Formula, Space group, Case, measured, Theory, Remark, Result
orthorhombic Ti₉Co₄NiGe₈, Immm, -, -, DFT (PBE), -, magnetization M 0.00 Bohr magnetons per atom
tetragonal LiCa₂LaTi₄O₁₂, I4/mmm, -, -, DFT (LDA), -, heat of formation -3.46 eV per atom
cubic CdZn₃S₄, P4̄3m, using the CdZn₃Se₄ cell parameters, -, PET-MAD-S 1.6 (machine-learned potential), -, bulk modulus 36 GPa
trigonal CCr₂, P3̄m1, -, -, DFT (PBE), -, "near-Fermi-level density of states (DOS, window half-width ≈ 0.2 eV) 0.722 states/eV per atom; average Fermi velocity 3.796 10⁵ m/s"
TaNbN2, Pmm2, +2.4% biaxial strain in the (100) plane, -, DFT (PBE), -, longest Ta bond length in the first coordination shell 2.262 angstrom; ε_zz (z normal to the (100) plane) -0.779 %
orthorhombic Mn₃Co₂PtGe₆, Cmmm, -, -, AM05, -, calculated energy band gap 0.00 eV
rhombohedral In₃GaSbAs₃, R3m, "(0001) biaxial strain, ε_∥ = +1%, ε_⊥ = 0", -, DFT (PBE), -, average distance from each atom to its closest neighbor 2.646 angstrom; smallest first-neighbour distance of arsenic 2.501 angstrom; longest As bond length in the first coordination shell 2.705 angstrom
tausonite (strontium titanate), -, "biaxial ε_∥ = -4.5%, (111) plane", -, PET-MAD-S 1.6 (machine-learned potential), -, strain energy 60.06 meV/atom; average in-plane stress (tensile positive) -19.11 GPa
trigonal ScIn₄GaN₆, P3m1, "biaxial ε_∥ = +1.5%, (0001) plane", -, DFT (PBE), -, calculated E_g^dir 0.477 eV
cubic Cs₂NaCoF₆, Fm3̄m, -, -, DFT (PBEsol), -, density ρ 4.751 g/cm3; average distance from each atom to its closest neighbor 2.209 angstrom; unit cell dimension a 8.642 angstrom
tetragonal CoNi₂Fe₂, I4/mmm, using the CoNi₂Al₂ cell parameters, -, revPBE, -, "near-Fermi-level density of states (DOS, window half-width ≈ 0.2 eV) 0.895 states/eV per atom; spin polarization around the Fermi energy -64.22 %; maximum site-projected spin moment 2.881 μ_B"
tetragonal Cu₃Au₅, I4/mmm, -, -, WC, -, "near-Fermi-level density of states (DOS, window half-width ≈ 0.2 eV) 0.287 states/eV per atom"
monoclinic ZrSi₅N₈, Pm, "(010) biaxial strain, ε_∥ = +3%, ε_⊥ = 0", -, DFT (PBE), -, strain energy 30.45 meV/atom; average in-plane stress (tensile positive) 13.34 GPa
SrAl2PbO6, Imm2, at 3 GPa, -, PET-OMat-S (machine-learned potential), -, V/N 10.9 Å³/atom
orthorhombic Ba₁₀InAl₁₀Sn, Pmm2, -, -, MACE-MPA-0 (machine-learned potential), -, G_H 18.46 GPa; modulus of elasticity (Hill average) 45.98 GPa; Poisson's ratio ν_H in the Hill approximation 0.246; polycrystalline longitudinal sound velocity 3.554 km/s; transverse elastic wave velocity in the polycrystal 2.064 km/s; Debye temperature (elastic) 213.2 K
tantalum disulfide (TaS₂), -, two-dimensional (2D) nanosheet, -, DFT (PBE), -, electron work function 5.03 eV
MnFeAlAs, P21, -1% uniaxial strain along [100], -, DFT (PBEsol), -, "near-Fermi-level density of states (DOS, window half-width ≈ 0.2 eV) 0.599 states/eV per atom; spin polarization around the Fermi energy -58.43 %; maximum site-projected spin moment 1.926 μ_B; strain energy 0.925 meV/atom; σ_uniaxial (tensile > 0) -2.394 GPa"
tetragonal cesium sodium yttrium chloride (Cs₂NaYCl₆), P4/mmm, "P4/mmm ordering, 67% unlike pairs", -, HSEsol, doubtful: it includes the strain energy of another functional's geometry, E − E(Fm3̄m ordering) 43.77 meV/atom
monoclinic YScAlN₃, Pm, -, -, DFT (r2SCAN), -, hole effective mass (harmonic mean over directions) 0.659 mₑ
orthorhombic Tl₂Ni₂Si₂O₇, Ama2, -, -, PBE+U, -, unit cell dimension a 13.98 angstrom; lattice parameter b 10.35 angstrom; c-axis lattice parameter 5.265 angstrom
cubic K₂WTlF₆, Fm3̄m, -, -, DFT (PBEsol), -, calculated energy band gap 0.00 eV
orthorhombic zirconium germanate (ZrGeO₄), Cmmm, using the TiGeO₄ cell parameters, -, DFT (PBEsol), -, frequency of the lowest Γ-point optical mode (negative values denote imaginary frequencies) -114.0 cm⁻¹; average ε_∞ 4.686; direction-averaged n(0) 2.165
hexagonal SmNi₂Si₃, P6/mmm, -, -, DFT (PBE), -, calculated energy band gap 0.00 eV
cubic calcium copper ruthenate (CaCu₃Ru₄O₁₂), Im3̄, -, -, DFT (PBEsol), -, "near-Fermi-level density of states (DOS, window half-width ≈ 0.4 eV) 0.795 states/eV per atom; maximum site-projected spin moment 0.000 μ_B"
hexagonal Mn₃Ir, P6₃/mmc, uniaxially strained by -1.5% along [11̄00], -, optB88-vdW, -, "near-Fermi-level density of states (DOS, window half-width ≈ 0.2 eV) 1.096 states/eV per atom"
trigonal Hf₃Ti₃Al₆C₁₀, P3̄m1, using the Hf₃V₃Al₆C₁₀ cell parameters, -, DFT (PBEsol), -, average distance from each atom to its closest neighbor 2.074 angstrom; mean radius of the first coordination shell around the titanium site 2.194 angstrom
HfZrS₂Se₂, -, "two-dimensional (2D) nanosheet, ε_biax = +2% in plane", -, optB86b-vdW, -, conduction band minimum below the vacuum level 5.24 eV
rhombohedral CuInO₃, R3m, uniaxially strained by -2.4% along [0001], -, DFT (PBEsol), -, average transverse strain 0.936 %
Hf2VN3, P-3m1, -, -, DFT (LDA), doubtful: it includes the strain energy of another functional's geometry, heat of formation -1.81 eV per atom
MoSSe, -, two-dimensional (2D) nanosheet, -, PBE+rVV10L, without LO-TO splitting, highest Γ-point phonon frequency 431 cm⁻¹
tetragonal HfGeSi₄P₈, I4̄, -, -, MACE-MPA-0 (machine-learned potential), -, V/N 19.2 Å³/atom
MgO2, Pa-3, -, formation enthalpy -148.9 kcal/mol (298 K), MACE-MPA-0 (machine-learned potential), -, heat of formation -1.84 eV per atom